DFT results

At the r²SCAN molecular dynamics level, the recoil ejection of H from the surface of hydroxylated monoclinic HfO2(-111), with 2.3 terminal OH, 2.3 bridging OH and 2.3 H2O per nm² (kick along the outward normal to the H atom, which has 1 H-O bond to the surface and is outermost, 1.31 nm² cell at 0 K) (remark: not checked against measurements) shows an outward kinetic energy left to the H once it has escaped (estimated after a recoil of 5.961 eV) of 0.21 eV and an outward kinetic energy left to the H once it has escaped (estimated after a recoil of 7.427 eV) of 1.86 eV.